DFT-r2SCAN run on ThMn2P2 (space group I4/mmm) finished: net spin moment = 0.00 μB/atom
GW (G₀W₀@r2SCAN) run on BaB2O4 (space group P2_12_12_1), start: r²SCAN finished: theoretical band-gap energy = 7.87 eV [expt.: BaB2O4 (R3c): band gap = 6.2 eV (direct)]
DFT-r2SCAN run on TcRhSi2 (space group Pmn2_1) finished: average volume per atom = 13.7 Å3/atom
DFT-r2SCAN run on Li2TiSe3 (space group C2/m) finished: net spin moment = 0.00 μB/atom